Simulation summary

loss of neutral OH from Cr(OH)₂⁻ to form Cr(OH)⁻ in the gas phase was studied in ωB97M-V//ωB97X-D3(BJ) (remark: not checked against measurements), where its energy of dissociation at 0 K equals 4.18 eV.